* Ta<sub>2</sub>MoAlN<sub>2</sub> (tantalum molybdenum aluminum nitride) (space group No. 129): PBEsol elastic constant C33 308.4 GPa, elastic constant C44 146.9 GPa, Poisson's ratio (Hill average) 0.249, longitudinal speed of sound in a polycrystal 6.196 km/s, transverse speed of sound in a polycrystal 3.582 km/s, elastic Debye temperature 516.0 K
* La-Lu-Ga compound LaLu<sub>2</sub>Ga<sub>2</sub> (space group No. 139): PBEsol elastic constant C33 126.6 GPa, elastic constant C44 35.28 GPa, Poisson's ratio (Hill average) 0.268, longitudinal speed of sound in a polycrystal 3.601 km/s, transverse speed of sound in a polycrystal 2.028 km/s, elastic Debye temperature 229.4 K
* Mg4IrAuIn2 (space group P-6m2): PBEsol elastic constant C33 123.1 GPa, elastic constant C44 29.10 GPa, Poisson's ratio (Hill average) 0.333, longitudinal speed of sound in a polycrystal 4.042 km/s, transverse speed of sound in a polycrystal 2.023 km/s, elastic Debye temperature 249.7 K
* InAl5N6 (space group P31m): PBEsol elastic constant C33 348.0 GPa, elastic constant C44 96.19 GPa, Poisson's ratio (Hill average) 0.264, Vickers hardness (empirical estimate) 16.07 GPa, longitudinal speed of sound in a polycrystal 8.966 km/s, transverse speed of sound in a polycrystal 5.075 km/s
* Zn<sub>4</sub>P<sub>2</sub>IBr (space group No. 82): PBEsol elastic constant C33 71.40 GPa, elastic constant C44 24.61 GPa, Poisson's ratio (Hill average) 0.319, longitudinal speed of sound in a polycrystal 3.952 km/s, transverse speed of sound in a polycrystal 2.038 km/s, elastic Debye temperature 235.6 K
* Ta-Nb compound Ta<sub>3</sub>Nb<sub>4</sub> (space group No. 139): PBEsol elastic constant C33 279.5 GPa, elastic constant C44 43.03 GPa, Poisson's ratio (Hill average) 0.378, longitudinal speed of sound in a polycrystal 4.608 km/s, transverse speed of sound in a polycrystal 2.042 km/s, elastic Debye temperature 263.8 K
* Ba<sub>2</sub>CuAgC (barium copper silver carbide) (space group No. 123): PBEsol elastic constant C33 161.6 GPa, elastic constant C44 15.06 GPa, Drude plasma energy (mean over directions) 3.024 eV, Drude plasma energy (in the basal plane) 2.700 eV, Drude plasma energy (along c) 3.585 eV, resistivity times mean free path, ρλ (mean over directions) 24.56 10⁻¹⁶ Ω m²
* CsAcS<sub>2</sub> (cesium actinium sulfide) (space group No. 194): PBEsol elastic constant C33 57.66 GPa, elastic constant C44 17.36 GPa, Poisson's ratio (Hill average) 0.279, longitudinal speed of sound in a polycrystal 3.457 km/s, transverse speed of sound in a polycrystal 1.913 km/s, elastic Debye temperature 196.5 K
* Mg-Ag-Pd compound Mg<sub>6</sub>Ag<sub>2</sub>Pd (space group No. 164): PBEsol elastic constant C33 133.8 GPa, elastic constant C44 21.38 GPa, Poisson's ratio (Hill average) 0.322, longitudinal speed of sound in a polycrystal 4.434 km/s, transverse speed of sound in a polycrystal 2.271 km/s, elastic Debye temperature 286.7 K
* Sc6O (space group P-31m): HSE06 elastic constant C33 143.5 GPa, elastic constant C44 37.10 GPa, Poisson's ratio (Hill average) 0.264, longitudinal speed of sound in a polycrystal 6.253 km/s, transverse speed of sound in a polycrystal 3.540 km/s, elastic Debye temperature 424.0 K
* Zr2S2SeTe (space group P3m1): rVV10 elastic constant C33 43.84 GPa, elastic constant C44 10.17 GPa, Poisson's ratio (Hill average) 0.250
* BaLaAu2Sn2 (space group P-3m1): PBEsol elastic constant C33 57.36 GPa, elastic constant C44 24.32 GPa, Drude plasma energy (mean over directions) 2.961 eV, Drude plasma energy (in the basal plane) 3.084 eV, Drude plasma energy (along c) 2.699 eV, resistivity times mean free path, ρλ (mean over directions) 27.99 10⁻¹⁶ Ω m²